DFT results

tungsten silicide (I4/mmm, no. 139), Co atom occupying a Si lattice site (Co_Si) by PBEsol (remark: not checked against measurements) → formation energy relative to the most stable Co site in the extreme W-rich limit, where a native defect has zero formation energy 0.00 eV, formation energy relative to the most stable Co site in the extreme Si-rich limit, where a native defect has zero formation energy 4.49 eV, formation energy above that of the most favorable Co site, for chemical potentials at the middle of their allowed range 0.55 eV
TiSi2 (Cmcm), Co on Ti's site by RPBE (remark: not checked against measurements) → formation energy relative to the most stable Co site in the extreme Ti-rich limit, where a native defect has zero formation energy 2.61 eV, formation energy relative to the most stable Co site in the extreme Si-rich limit, where a native defect has zero formation energy 0.00 eV, formation energy above that of the most favorable Co site, for chemical potentials at the middle of their allowed range 0.97 eV
moly disilicide (I4/mmm, no. 139), Co atom occupying a Si lattice site (Co_Si) by RPBE (remark: not checked against measurements) → formation energy relative to the most stable Co site in the extreme Mo-rich limit, where a native defect has zero formation energy 0.00 eV, formation energy relative to the most stable Co site in the extreme Si-rich limit, where a native defect has zero formation energy 4.83 eV, formation energy above that of the most favorable Co site, for chemical potentials at the middle of their allowed range 0.82 eV
ruthenium monoaluminide (Pm-3m, no. 221), Co atom occupying an Al lattice site (Co_Al) by r2SCAN (remark: not checked against measurements; it's magnetic in only some functionals) → formation energy relative to the most stable Co site in the extreme Ru-rich limit, where a native defect has zero formation energy 0.00 eV, formation energy relative to the most stable Co site in the extreme Al-rich limit, where a native defect has zero formation energy 1.35 eV, formation energy above that of the most favorable Co site, for chemical potentials at the middle of their allowed range 0.40 eV
Al3Ni2 (P-3m1, no. 164), interstitial Co (Co_i) by PBEsol (remark: not checked against measurements; it's magnetic in only some functionals) → formation energy relative to the most stable Co site in the extreme Ni-rich limit, where a native defect has zero formation energy 0.00 eV, formation energy relative to the most stable Co site in the extreme Al-rich limit, where a native defect has zero formation energy 0.77 eV, formation energy above that of the most favorable Co site, for chemical potentials at the middle of their allowed range 0.31 eV
PtSi (Pnma), Co on Pt's site by PBEsol (remark: not checked against measurements; the crystal distorts easily, so it may depend on the cell) → formation energy relative to the most stable Co site in the extreme Pt-rich limit, where a native defect has zero formation energy 0.00 eV, formation energy relative to the most stable Co site in the extreme Si-rich limit, where a native defect has zero formation energy 0.00 eV, formation energy above that of the most favorable Co site, for chemical potentials at the middle of their allowed range 0.00 eV
niobium trialuminide (I4/mmm, no. 139), Co atom occupying an Al lattice site (Co_Al), Al site (2b) in the TiAl3-type structure by PBEsol (remark: not checked against measurements) → formation energy relative to the most stable Co site in the extreme Al-rich limit, where a native defect has zero formation energy 2.63 eV, formation energy relative to the most stable Co site in the extreme Nb-rich limit, where a native defect has zero formation energy 0.28 eV, formation energy above that of the most favorable Co site, for chemical potentials at the middle of their allowed range 0.58 eV
titanium trialuminide (I4/mmm, no. 139), Co atom occupying an Al lattice site (Co_Al), Al site (2b) in the TiAl3-type structure by RPBE (remark: not checked against measurements) → formation energy relative to the most stable Co site in the extreme Al-rich limit, where a native defect has zero formation energy 2.05 eV, formation energy relative to the most stable Co site in the extreme Ti-rich limit, where a native defect has zero formation energy 0.38 eV, formation energy above that of the most favorable Co site, for chemical potentials at the middle of their allowed range 0.85 eV
nickel monosilicide (Pnma, no. 62), Co atom occupying a Si lattice site (Co_Si) by r2SCAN (remark: not checked against measurements) → formation energy relative to the most stable Co site in the extreme Ni-rich limit, where a native defect has zero formation energy 0.20 eV, formation energy relative to the most stable Co site in the extreme Si-rich limit, where a native defect has zero formation energy 4.41 eV, formation energy above that of the most favorable Co site, for chemical potentials at the middle of their allowed range 2.31 eV